Computed values

crystal	symmetry	case	method	result
MnCo₄Fe	P3m1	-	DFT (r2SCAN)	lowest optical-branch frequency at the BZ center (negative for an imaginary mode) -186.9 cm⁻¹
NiAgCu3	Imm2	-	DFT (r2SCAN)	lowest optical-branch frequency at the BZ center (negative for an imaginary mode) 103.6 cm⁻¹
Ag2CdSiSe4	I-42m	+1% uniaxial strain along [001], other dimensions held	SevenNet-l3i5+D3(BJ) (machine-learned potential)	lowest optical-branch frequency at the BZ center (negative for an imaginary mode) 22.49 cm⁻¹
VZr₂B₄	Immm	+2.4% biaxial strain in the (001) plane	DFT (r2SCAN)	lowest optical-branch frequency at the BZ center (negative for an imaginary mode) 174.3 cm⁻¹
ZnZrMg	P4/nmm	+2.4% biaxial strain in the (001) plane	DFT-PBEsol	lowest optical-branch frequency at the BZ center (negative for an imaginary mode) 72.78 cm⁻¹
AlPd₈	I4/mmm	-	DFT (r2SCAN)	lowest optical-branch frequency at the BZ center (negative for an imaginary mode) 103.8 cm⁻¹
CuBO2	I-42d	-	DFT-PBEsol	lowest optical-branch frequency at the BZ center (negative for an imaginary mode) 104.3 cm⁻¹
PtBaRb₂O₄	I-4m2	-	MACE-MPA-0 (machine-learned potential)	lowest optical-branch frequency at the BZ center (negative for an imaginary mode) -34.66 cm⁻¹
Ti₄C₂GeAl	P-6m2	-	SevenNet-l3i5 (machine-learned potential)	lowest optical-branch frequency at the BZ center (negative for an imaginary mode) 75.02 cm⁻¹
LiCa2AgBr6	R3	+3% uniaxial strain along [1-100]	PET-OMat-S (machine-learned potential)	lowest optical-branch frequency at the BZ center (negative for an imaginary mode) 32.77 cm⁻¹
TiZrHf₂O₈	Cmm2	+1.2% biaxial strain in the (001) plane	DFT-PBEsol	lowest optical-branch frequency at the BZ center (negative for an imaginary mode) 66.80 cm⁻¹; mean electronic dielectric constant ε∞ 5.540; long-wavelength index of refraction (isotropic average) 2.354
MnNi2Al	Fm-3m	-	HISS	lowest optical-branch frequency at the BZ center (negative for an imaginary mode) 232.7 cm⁻¹